According to PBEsol ΔSCF on r²SCAN+rVV10 geometries, a surface Al atom (bonded to 3 O, and to As of the adsorbate; 0.2 Å above the adsorbate-free surface's top heavy atom) beside intact adsorbed AsH3 on clean (0001) face of Al2O3 in the alpha phase (coverage 0.73 per nm²) (remark: its lab check passed, but had no case like this) has a ΔEB(Al 2p3/2) relative to the substrate line of -0.07 eV.